Computed values

Calculations on a substitutional Mg impurity at the Ag site (Mg_Ag) in AgCdVO4 [Pnma] (1 in 4) with DFT-PBE yield a substitution energy E_sub of -2.98 eV.

With DFT-PBE, we obtain for a substitutional Sb impurity at the Se site (SbSe) (site 2 of 3) in ordered HgS0.5Se0.5 [P3m1] (1 in 9) a substitution energy E_sub of 1.23 eV.

With MACE-MPA-0 (machine-learned potential), we obtain for Cl substituting for S in Cd2SSe [P-4m2] (under +3% of biaxial strain in the (001) plane, 1 in 8) a substitution energy E_sub of -0.24 eV.

With DFT (r2SCAN), we obtain for a substitutional As impurity at the Se site (AsSe) in 2H-WSe2 (1 in 16) (remark: doubtful: it includes the strain energy of another functional's geometry) a substitution energy E_sub of 1.63 eV.

With SevenNet-l3i5 (machine-learned potential), we obtain for a substitutional Ta impurity at the Sr site (TaSr) in SrGa2 [P6/mmm] (1 in 8) (remark: doubtful: it relaxed to a cell whose proportions differ from the given one's by over 8%) a substitution energy E_sub of 2.58 eV.

With DFT-PBEsol, we obtain for a substitutional Ti impurity at the Nb site (Ti_Nb) in NbV2MoO6 [R3] (1 in 4) (remark: doubtful) a substitution energy E_sub of -1.76 eV.

With r2SCAN+rVV10, we obtain for Sb substituting for Sn (next to 3 Si and 1 Sn) in Sn2Ge3Si3 [P1] (1 in 8) (remark: doubtful) a substitution energy E_sub of 0.57 eV.

Calculations on Be substituting for Ga in Ti2GaAs3 [P-6m2] (1 in 4) with DFT-PBE yield a substitution energy E_sub of 0.46 eV.

Calculations on a substitutional Cl impurity at the F site (ClF) in rock-salt NaF [Fm-3m] (1 in 16) with DFT (r2SCAN) (remark: doubtful: it includes the strain energy of another functional's geometry) yield a substitution energy E_sub of 2.71 eV.

Calculations on a substitutional In impurity at the Ag site (InAg) in NiAg [R-3m] (1 in 16) with DFT-PBE yield a substitution energy E_sub of -0.72 eV.

Calculations on a substitutional C impurity at the P site (CP) (site 4 of 5) in B6P5As [Cm] (1 in 15) with DFT-PBEsol (remark: doubtful) yield a substitution energy E_sub of 2.23 eV.

Calculations on a substitutional Ge impurity at the N site (GeN) in sinoite (Si2N2O) (1 in 16) with DFT-PBEsol (remark: doubtful: it includes the strain energy of another functional's geometry) yield a substitution energy E_sub of 6.92 eV.

Calculations on a substitutional Cu impurity at the Zn site (CuZn) in CsCl-type LaZn [Pm-3m] (1 in 16) with PET-OMAD-S (machine-learned potential) yield a substitution energy E_sub of 0.28 eV.

Calculations on a substitutional Cl impurity at the Se site (ClSe) in SiSe2 [C2/c] (1 in 24) with PBE+D3(BJ) yield a substitution energy E_sub of 0.79 eV.

With r2SCAN+rVV10, we obtain for a substitutional Cd impurity at the Al site (CdAl) (next to 6 Ni) in PtNi2CuAl6 [P3m1] (1 in 18) (remark: doubtful) a substitution energy E_sub of 1.52 eV.

With PET-OMAD-S (machine-learned potential), we obtain for a substitutional Zn impurity at the As site (ZnAs) in ordered Ru2As0.5P0.5 [P4mm] (1 in 4) a substitution energy E_sub of 1.28 eV.